According to DFT (r2SCAN), HfNb2B6 (space group P6/mmm) has a PDOS(E_F) of hafnium 5d orbitals per eV per atom of Hf of 0.28, a PDOS(E_F) of niobium 4d orbitals per eV per atom of Nb of 0.68 and a PDOS(E_F) of boron 2p orbitals per eV per atom of B of 0.085.

At the DFT (r2SCAN) level, monoclinic NiPd2Cu2 (space group C2/m, No. 12) shows a PDOS(E_F) of nickel 3d orbitals per eV per atom of Ni of 1.19, a PDOS(E_F) of palladium 4d orbitals per eV per atom of Pd of 0.40 and a PDOS(E_F) of copper 3d orbitals per eV per atom of Cu of 0.16.

At the DFT (r2SCAN) level, monoclinic MoCoP (space group P2_1/m, No. 11) shows a PDOS(E_F) of molybdenum 4d orbitals per eV per atom of Mo of 0.57, a PDOS(E_F) of cobalt 3d orbitals per eV per atom of Co of 0.50 and a PDOS(E_F) of phosphorus 3p orbitals per eV per atom of P of 0.051.

According to DFT (r2SCAN), monoclinic BaBePuN3 (space group P2_1/m, No. 11) has a PDOS(E_F) of barium 5d orbitals per eV per atom of Ba of 0.030, a PDOS(E_F) of plutonium 6d orbitals per eV per atom of Pu of 0.038, a PDOS(E_F) of plutonium 5f orbitals per eV per atom of Pu of 0.58 and a PDOS(E_F) of nitrogen 2p orbitals per eV per atom of N of 0.065.

According to DFT (r2SCAN), orthorhombic Mo2PdPt3 (space group Pmm2, No. 25) has a PDOS(E_F) of molybdenum 4d orbitals per eV per atom of Mo of 1.01, a PDOS(E_F) of palladium 4d orbitals per eV per atom of Pd of 0.34 and a PDOS(E_F) of platinum 5d orbitals per eV per atom of Pt of 0.34.

According to r²SCAN+rVV10, tetragonal La2YScO (space group P4/mmm, No. 123) has a PDOS(E_F) of lanthanum 5d orbitals per eV per atom of La of 0.72, a PDOS(E_F) of lanthanum 4f orbitals per eV per atom of La of 0.093, a PDOS(E_F) of yttrium 4d orbitals per eV per atom of Y of 0.84, a PDOS(E_F) of scandium 3d orbitals per eV per atom of Sc of 0.62 and a PDOS(E_F) of oxygen 2p orbitals per eV per atom of O of 0.015.

According to DFT (r2SCAN), hexagonal MgZn3Al3 (space group P6_3/m, No. 176) has a PDOS(E_F) of zinc 3d orbitals per eV per atom of Zn of 0.012 and a PDOS(E_F) of aluminum 3p orbitals per eV per atom of Al of 0.32.

According to DFT (r2SCAN), tetragonal Y2PtSi2 (space group P4/mbm, No. 127) has a PDOS(E_F) of yttrium 4d orbitals per eV per atom of Y of 0.58, a PDOS(E_F) of platinum 5d orbitals per eV per atom of Pt of 0.13 and a PDOS(E_F) of silicon 3p orbitals per eV per atom of Si of 0.070.

According to DFT (r2SCAN), monoclinic Na3Pd5F12 (space group C2/m, No. 12) has a PDOS(E_F) of palladium 4d orbitals per eV per atom of Pd of 0.29 and a PDOS(E_F) of fluorine 2p orbitals per eV per atom of F of 0.022.

At the DFT (r2SCAN) level, orthorhombic Sr3Au8Sn3 (space group Pnnm, No. 58) shows a PDOS(E_F) of strontium 4d orbitals per eV per atom of Sr of 0.30, a PDOS(E_F) of gold 5d orbitals per eV per atom of Au of 0.076, a PDOS(E_F) of tin 5s orbitals per eV per atom of Sn of 0.039 and a PDOS(E_F) of tin 5p orbitals per eV per atom of Sn of 0.49.

According to r²SCAN+rVV10, monoclinic La4BiAs2Se (space group P2/m, No. 10) has a PDOS(E_F) of lanthanum 5d orbitals per eV per atom of La of 0.45, a PDOS(E_F) of lanthanum 4f orbitals per eV per atom of La of 0.066, a PDOS(E_F) of bismuth 6s orbitals per eV per atom of Bi of 0.001, a PDOS(E_F) of bismuth 6p orbitals per eV per atom of Bi of 0.10, a PDOS(E_F) of arsenic 4s orbitals per eV per atom of As of 0.001 and a PDOS(E_F) of arsenic 4p orbitals per eV per atom of As of 0.057.

At the DFT (r2SCAN) level, YHfNi (space group P4/nmm) shows a PDOS(E_F) of yttrium 4d orbitals per eV per atom of Y of 1.18, a PDOS(E_F) of hafnium 5d orbitals per eV per atom of Hf of 0.77 and a PDOS(E_F) of nickel 3d orbitals per eV per atom of Ni of 0.30.